Simulation summary

When ordered In0.5Sc0.5N in P3m1 is calculated with GGA-PBEsol, the incompressibility is 139 GPa.